Computed values

C in Fd-3m, cubic, iron at a substitutional site, charge +1, spin 1/2, about D2d symmetry, nucleus: C with 4 C at 1.54 to 1.55 Å, 2.96 Å from the atom with the most spin, mean of 12 alike by r2SCAN on HSE06 geometries (remark: in a test radical the isotropic part was over 25% off the all-electron value) → carbon-13 contact hyperfine coupling -1.41 MHz, b(¹³C) (where A∥ = a + 2b) 0.86 MHz
4H-SiC, beryllium at the silicon position paired with a fluorine interstitial defect, 4H polytype, charge 0, spin 1/2, on the hexagonal site of Si, about Cs symmetry, nucleus: C with 3 Si at 1.84 to 1.85 Å, with the most spin by r2SCAN on HSE06 geometries (remark: in a test radical the isotropic part was over 25% off the all-electron value) → carbon-13 contact hyperfine coupling 123 MHz, b(¹³C) (where A∥ = a + 2b) 62.1 MHz